At the GGA-PBE level, trigonal Sr2H3I (P-3m1) shows a computed band gap of 2.11 eV.
According to DFT-LDA, a 2D form of trigonal Sn2GeSe6 (P-31m) (3 layers thick) has a computed band gap of 0.24 eV.
At the GGA-PBE level, the (10-10) facet of trigonal Al2Cu (P-3m1) (slab thickness = 7.5 Å) shows a computed band gap of 0.00 eV. In the lab, bulk Al2Cu (Al2Cu type, I4/mcm) shows a band gap of 0 eV (a metal, no gap).
At the r2SCAN+rVV10 level, monoclinic SrCaCd4Sb4 (C2/m) shows a computed band gap of 0.46 eV.
According to RPBE, the (110) facet of cubic CdO (F-43m) (slab thickness = 10.8 Å) has a computed band gap of 0.50 eV. As measured, bulk CdO (Fm-3m) has an optical gap of 2.1 eV (mostly optical data, may exceed electronic gap).
At the r²SCAN level, the (010) facet of monoclinic Pd7Se2 (P21/c) (slab thickness = 8.0 Å) shows a computed band gap of 0.00 eV.
According to RPBE, the (010) facet of monoclinic Sc2TiSiO7 (Cm) (slab thickness = 13.2 Å) has a computed band gap of 3.70 eV.
At the GGA-PBE level, tetragonal RhPd (P4/mmm) shows a computed band gap of 0.00 eV.
According to GGA-PBE, trigonal Re2WO9 (P-3m1) has a computed band gap of 0.00 eV.
According to DFT-LDA, 4H-Ge (remark: doubtful: the gap is so narrow that the bands may be crossed or inverted) has a computed band gap of 0.11 eV.
According to HSE06@PBE, orthorhombic Cd2SnO4 (Pbam) has a computed band gap of 1.99 eV.
According to DFT-LDA, a 2D form of monoclinic Bi4Sb2Te9 (C2/m) (2 layers thick) has a computed band gap of 0.47 eV.